First-principles data

Task: estimate the DFT (LDA) result for a nanosheet of monoclinic ordered Zr₀.₅Ti₀.₅Se₂ (P2/m, No. 10) (1-layer) (remark: doubtful).
Answer: workfunction 5.43 eV

Q: What does DFT-PBEsol give for beta-LiPb (110) (t_film = 9.9 Å)?
A: The workfunction is 3.74 eV.

Task: estimate the PW91 result for the (11-20) surface of PdAuAl4 (R-3m) (8.5 Å film).
Answer: workfunction 4.47 eV

Q: What does DFT-PBEsol give for rhombohedral CrCsS₂ (112̄0) (R3̄m, No. 166) (t_film = 3.7 Å)?
A: The workfunction is 2.92 eV.

Q: What does DFT (LDA) give for a film with its surfaces parallel to the (100) planes of O₂Ru (thickness: approx. 9 Å)?
A: The workfunction is 5.96 eV.

Q: What does PBE+rVV10L give for a film with its surfaces parallel to the (112̄0) planes of CMg₂OSr (approximately 8 Å thick, indexed in the unit cell of the ordered structure)?
A: The workfunction is 3.00 eV.

Task: estimate the DFT-PBE result for tetragonal MnPV (100) (P4/nmm, No. 129) (t_film = 8.7 Å) (remark: doubtful).
Answer: workfunction 4.31 eV

Q: What does DFT-PBEsol give for the (111) surface of Rh (Fm-3m) (10.9 Å film)?
A: The workfunction is 5.31 eV.
Experiment gives it a work function of 5.2 eV (single crystal, (111) face).